* Al1 Ga2 Ni6 (C2/m, no. 12): DFT (r2SCAN) N(E) within ~0.2 eV of EF 0.765 states/eV per atom